Task: estimate the RPBE ΔSCF on r2SCAN+rVV10 geometries result for a surface Ta atom (bonded to H and 10 Ta, and to C and Al of the adsorbate; 0.1 Å above the adsorbate-free surface's top heavy atom) beside reacted AlMe2Cl (split into C2H5Al (on Ta), H (on Ta) and Cl (on Ta)) on clean (110) surface of tantalum (0.81 nm⁻² coverage) (remark: its lab check passed, but had no case like this; other products may be lower).
Answer: core-level Ta 4f7/2 binding energy (from the Fermi level, calibrated to one measured line) 22.14 eV and core-level Ta 4f7/2 binding-energy shift (relative to the substrate's own line) 0.58 eV